First-principles data

We ran PBE0 on Sr3CaSe8 (P2) (remark: doubtful: it includes the strain energy of another functional's geometry) and found that its energy of mixing from SrSe2 and CaSe2 in the C2/c structure is 3.720 meV/atom. We ran r²SCAN on SrCa3Se8 (P2) and found that its energy of mixing from SrSe2 and CaSe2 in the C2/c structure is 4.059 meV/atom.